Simulation summary

When an O atom (bonded to 3 Ga at 1.80 to 1.99 Å) in amorphous InGaZnO4 (cooled at 270 K/ps) (defect-free, quenched sample 7) is calculated with HSE06 on r2SCAN geometries (remark: such values missed their lab check; a learned potential made the glass), the ¹⁷O C_Q is 4.66 MHz.
We ran CCSD(T)//ωB97X-D3(BJ) on the gas-phase reaction MoO2Br2 + Si(NH2)4 → MoO2(NHSi(NH2)3)Br + HBr (second reactant: a molecular model of an amino group; surface modeled: silicon nitride) (remark: not checked against measurements; the pair has a much lower bound form, so the molecule may stay on the site instead; the new group bends back onto the metal, which a surface may not allow) and found that its enthalpy of reaction at 298 K is 5.2 kJ mol⁻¹.
We ran rev-vdW-DF2 on surface-bound O2 on silicon-terminated NbSi2(10-12) (remark: some starts fell apart, so it may be short-lived) and found that its d_min(O–Nb), adsorbate O to surface Nb is 1.98 Å, its d_min(O–Si), adsorbate O to surface Si is 1.69 Å and its d_O–O of the adsorbed species is 1.51 Å.
We ran r2SCAN ΔSCF on HSE06 geometries on a Si atom (bonded to 3 Si at 2.37 to 2.38 Å; 0.0 Å from the defect's centre; 0.3 Å into the Si from the interface) at a Si dangling bond (backed by three Si, a centre of the Pb family) (charge -1; 0.3 Å into the Si from the interface) in a stack of SiO2/Si(111) (remark: atoms' shifts narrowly missed their lab check; one small model of the interface; the frozen core made Si's shifts 12% too large in test molecules) and found that its Si 2p core-level shift relative to the mean binding energy inside defect-free Si is -1.42 eV.
When a Ga atom (with a share of the trapped electrons; neighbours O at 1.91, 1.94, 2.10 and 2.25 Å; nearest metal Ga at 2.96 Å; 1.5 Å from the defect) at an O vacancy (charge 0; the missing O was bonded to 3 Ga; nearest metals Ga at 1.5 Å, Ga at 1.7 Å, Ga at 2.3 Å, Ga at 3.1 Å and Zn at 3.1 Å) in amorphous indium gallium zinc oxide with an atomic ratio of In:Ga:Zn = 1:4:1 is calculated with LAK ΔSCF on r2SCAN geometries (remark: not checked against measurements; a learned potential made the glass), the ΔEB(Ga 2p) with respect to the pristine-film Ga average is -0.42 eV.
When C40 NbGe2 (r2SCAN-optimized geometry) is calculated with HSE06, the specific Sharvin conductance, (0001) plane is 0.401 ×10¹⁵ S/m², the specific Sharvin conductance, (10-10) plane is 0.400 ×10¹⁵ S/m², the specific Sharvin conductance, (11-20) plane is 0.413 ×10¹⁵ S/m² and the specific Sharvin conductance, (10-11) plane is 0.425 ×10¹⁵ S/m².
We ran r2SCAN on HSE06 geometries on a substitutional Co impurity in Si (charge -2, spin 3/2, about Td symmetry, nucleus: Co with 4 Si at 2.31 Å, part of the defect and with the most spin) (remark: not checked against measurements; sensitive to the k-mesh) and found that its ⁵⁹Co NQCC is 0.00 MHz.
When K at an interstitial site in monoclinic HfO2 (P21/c) is calculated with HSE06 (remark: this charge state isn't settled), the nearest-neighbour distance dNN of K (neighbour: O), charge -1 is 2.23 Å.
We ran PBEsol ΔSCF on HSE06 geometries on an O atom (bonded to 3 Al at 1.83 to 1.90 Å; 2.5 Å from the defect's centre; 1.3 Å into the amorphous Al2O3 from the interface at the N face (000-1) of Al0.25Ga0.75N) at an O vacancy (charge 0; 3.2 Å into the amorphous Al2O3 from the interface at the N face (000-1) of Al0.25Ga0.75N) in a stack of (0001) Al0.25Ga0.75N capped with Al2O3 (remark: atoms' shifts narrowly missed their lab check; one small model of the interface; the glass has partly ordered) and found that its ΔBE (O 1s, same atom, with defect minus without) is -0.04 eV, its contribution of initial-state effects to the oxygen 1s XPS shift compared with the same atom without the defect is 0.16 eV and its final-state relaxation contribution to the O 1s BE shift vs. the same atom with no defect is -0.20 eV.
We ran scalar-relativistic LDA on a free pair of neutral boron and manganese atoms (lowest-energy state found, classical scattering from the repulsive branch, as a function of c.m. collision energy) (remark: not checked against measurements) and found that its diffusion cross-section Q⁽¹⁾ at E = 100 eV is 1.73 Å², its diffusion cross-section Q⁽¹⁾ at E = 300 eV is 0.982 Å², its diffusion cross-section Q⁽¹⁾ at E = 1000 eV is 0.426 Å² and its diffusion cross-section Q⁽¹⁾ at E = 3000 eV is 0.171 Å².
When substitutional Cl on the C site in 4H-SiC (P63mc) (Wyckoff 2b site, 4-fold coordinated by Si, mean neighbour distance 1.88 Å) is calculated with DD-RSH-CAM (remark: this charge state isn't settled), the nearest-neighbour distance dNN of Cl (neighbour: Si), charge +3 is 2.27 Å, the off-center displacement of Cl (charge state +3) is 0.01 Å, the nearest-neighbour distance dNN of Cl (neighbour: Si), charge +2 is 2.26 Å, the off-center displacement of Cl (charge state +2) is 0.01 Å, the nearest-neighbour distance dNN of Cl (neighbour: Si), charge 0 is 2.24 Å and the off-center displacement of Cl (charge state 0) is 0.03 Å.
When the gas-phase dissociative ionization e⁻ + AlMe(CF3) → AlMe⁺ + CF3 + 2 e⁻ is calculated with PBE0-D3(BJ)//ωB97X-D3(BJ) (remark: not checked against measurements), the minimum energy thermochemically required for the reaction at 0 K is 9.51 eV.
When Cl on O's site in a stack of monoclinic HfO2(010) between W(110) electrodes (1.9 Å from the electrode's outer plane at interface 1, at a site bonded to 1 Hf + 2 W, 9.4×10¹³ per cm²) is calculated with HSE06 (remark: one site in one model; includes another atom's leaving its site; not checked against measurements), the E_form (EF = electrode Fermi level, μ referenced to molecular Cl2 and O2) is 2.34 eV.
We ran r2SCAN+rVV10 on Cl-covered Ru(0001) at a coverage of 7.9 Cl atoms/nm², starting from the clean surface (0.76 nm² supercell) (remark: this method missed its lab check on level shifts) and found that its work function (WF) is 5.48 eV and its Φ(modified) − Φ(unmodified) is 0.40 eV.
When polar orthorhombic (Pca21) ZrO2 with Ce on 12.5% of the cation sites ((001) film at 0% biaxial strain, one quasi-random Zr28Ce4O64 cell) is calculated with PBEsol (remark: not checked against measurements), the direction-averaged clamped-strain static permittivity is 29.5, the out-of-plane static dielectric constant at fixed strain is 32.8, the mean electronic dielectric constant is 5.83, the ε11^S (static, a = long axis) is 24.8, the low-frequency dielectric constant along [010], clamped cell is 31.0 and the low-frequency dielectric constant along [001], the polar axis, at constant strain is 32.8.
When the gas-phase reaction SiCl3OCH3 → SiCl3O + CH3 is calculated with CCSD(T)//PBE0-D3(BJ) (remark: not checked against measurements), the reaction enthalpy at 298 K is 413.4 kJ mol⁻¹.
We ran harmonic transition-state theory on r2SCAN+rVV10//rev-vdW-DF2 on the reaction Ti(NH)F3* → TiNF3* + H* on N/Ti-terminated TiN(100) (remark: the same calculation in rev-vdW-DF2 missed its lab check on barriers) and found that its 200 °C forward rate constant, log10(k/s⁻¹) is -2.0, its 300 °C forward rate constant, log10(k/s⁻¹) is 0.5, its 400 °C forward rate constant, log10(k/s⁻¹) is 2.3 and its log10 of the site-normalized backward rate constant in s⁻¹ at unit coverages, 300 °C is 6.7.
When a free-standing (112) slab, 0.67 nm thick, of As1 Ta1 (I41md) ([11-1] transport at 300 K, 6 atomic planes, top and bottom surfaces differ, upper one terminated by Ta) is calculated with PBEsol + non-self-consistent spin-orbit coupling on rescaled r2SCAN geometries (remark: not checked against measurements; functionals differ widely on its moments; very sensitive to the Fermi level), the width-normalised ballistic conductance for a chemical potential shift of -0.2 eV is 2.07 G₀/nm, the width-normalised ballistic conductance for a chemical potential shift of -0.1 eV is 1.93 G₀/nm, the width-normalised ballistic conductance for a chemical potential shift of +0.1 eV is 2.69 G₀/nm and the width-normalised ballistic conductance for a chemical potential shift of +0.2 eV is 2.55 G₀/nm.
We ran r2SCAN on an O atom (bonded to 2 In, 1 Ga and 1 Zn at 1.85 to 2.17 Å) in amorphous indium gallium zinc oxide with an atomic ratio of In:Ga:Zn = 2:2:1 (defect-free, melt-quenched sample 4) (remark: such values missed their lab check; a learned potential made the glass) and found that its ¹⁷O C_Q is 1.94 MHz and its EFG asymmetry parameter η is 0.20.
When ZrO2 in space group Pca2₁ (No. 29) (-2% biaxial strain relative to the polar phase's (001) plane, lowest-energy orientation for this phase) is calculated with PBEsol (remark: not checked against measurements), the energy difference from the polar Pca2_1 film, E − E_film(Pca2_1) is -22.2 meV per formula unit.
When In_S point defect in suspended monolayer 2H-WS2 is calculated with r2SCAN+rVV10, the q at EF = E_VBM + Eg/2 is 0.00 e.
We ran scalar-relativistic MP2 on a free pair of neutral technetium and iodine atoms (ΔE = E_pair − ΣE_atom, lowest electronic state identified) (remark: not checked against measurements) and found that its interatomic potential energy U(r) at r = 0.35 Å is 8718.6 eV, its interatomic potential energy U(r) at r = 0.4 Å is 6007.9 eV, its interatomic potential energy U(r) at r = 0.45 Å is 4335.0 eV, its interatomic potential energy U(r) at r = 0.5 Å is 3228.4 eV, its interatomic potential energy U(r) at r = 0.6 Å is 1850.0 eV and its interatomic potential energy U(r) at r = 0.7 Å is 1068.2 eV.
We ran transition-state theory on rev-vdW-DF2//r2SCAN+rVV10 (no better than guessing on published processes) on the initial uptake of tetrakis(dimethylamido)hafnium after the inhibitor acetylacetone (enol) (100 Pa; a layer with a one-molecule gap in each cell wherever it stays) on bare Mo(110) versus amorphous HfO2 with 6.7 OH per nm² (precursor at 10 Pa) (remark: this method missed its lab check on sticking probabilities; first steps on ideal surfaces, not a film's selectivity; one patch of a glass that a learned potential made; the limits are for a further step that takes 1 s or no time; this approach missed its lab check on selectivity; uptake on HfO2 is rough; uptake on Mo(110) is rough) and found that its lower limit of the common logarithm of the Mo(110)-to-HfO2 uptake-rate ratio at 150 °C is -0.4, its lower limit of the common logarithm of the Mo(110)-to-HfO2 uptake-rate ratio at 250 °C is -0.3, its upper estimate of log10 of the uptake rate on Mo(110) relative to HfO2 at 150 °C is 9.1 and its upper estimate of log10 of the uptake rate on Mo(110) relative to HfO2 at 250 °C is 7.4.
We ran ωB97M-V//ωB97X-D3(BJ) on the gas-phase dissociation NbCl4(SMe)⁺ → NbCl4⁺ + SMe (remark: not checked against measurements) and found that its ΔE of dissociation at 0 K is 1.02 eV.
We ran r2SCAN with HSE06 band edges on substitutional C on the Y site in YAG (Y3Al5O12) (Ia-3d) (dopant-favourable growth limit, (Δμ_C, Δμ_Y) = (0, -6.61) eV with respect to the elements) (remark: an unsure finite-size correction; not checked against measurements) and found that its defect formation energy ΔHD,q (q = -3, EF = EV) is 20.60 eV.
When monoclinic (P21/c) ZrO2 where La occupies 3.12% of the cation sites and Cl occupies 1.56% of the anion sites (unstressed, disorder represented by a single Zr31LaO63Cl quasirandom cell) is calculated with PBEsol, the direction-averaged clamped-strain static permittivity is 21.5, the smallest principal static relative permittivity, strain-clamped is 17.7, the intermediate principal clamped static permittivity ε^S is 22.1 and the highest principal component of the static clamped-strain permittivity is 24.6.
When interstitial Na in wurtzite CdS (P63mc) is calculated with r2SCAN+rVV10, the Q_Bader(Na), q = +1 is 0.84 e.
When gaseous SeBr4 (name: selenium tetrabromide) is calculated with CCSD(T)//ωB97X-D3(BJ) (remark: not checked against measurements), the ionisation energy (vertical) is 9.42 eV, the adiabatic IE with rearrangement upon ionization is 8.58 eV, the vertical electron affinity is 2.41 eV, the EA_adiab is 3.72 eV and the vertical electron detachment energy of the anion is 4.44 eV.
We ran CCSD(T)//ωB97X-D3(BJ) on gaseous ZrF(NMe2) (name: (dimethylamido)fluorozirconium) (remark: not checked against measurements; a ground state's spin is unsure) and found that its ionisation energy (vertical) is 6.36 eV, its AIE is 6.04 eV, its vertical electron affinity is 0.78 eV and its EA_adiab is 0.86 eV.
We ran RPBE on r2SCAN geometries on Co on C's site in TiC (Fm-3m) (remark: not checked against measurements) and found that its Co impurity formation energy, referenced to bulk Co and diamond is 3.80 eV.
When a Cl atom (bonded to B, and to Ni of the surface) of intact adsorbed BCl3 on bare NiSi(010), in the setting Pnma, whose b is the shortest axis (coverage 0.89 per nm²) is calculated with RPBE ΔSCF on r2SCAN+rVV10 geometries (remark: not checked against measurements; the thin slab distorts; the surface is metastable, as it has a lower form; at best metastable, as a reacted form is lower), the Cl 2p3/2 CLS vs. B-bonded Cl in gas-phase BCl3 (WF of the adsorbate-free surface added) is -2.99 eV.
We ran B3LYP-D4/C-PCM with 12 explicit outer waters on VO2(C4H6O6)(H2O)3⁺ (aq) (octahedral, singlet, ligand bound by 1 carboxyl O, protonated at alcohol O ×2 and carboxyl O ×2; ligand, in any protonation state: L-tartrate) and found that its average distance from vanadium to the coordinated carboxyl oxygen is 2.203 Å, its mean V–oxo bond distance is 1.617 Å, its mean bond length ⟨V–Ow⟩ is 2.111 Å, its number of hydrogen bonds accepted from the solute by outer-shell water molecules is 6 and its no. of H-bonds accepted from outer H₂O is 5.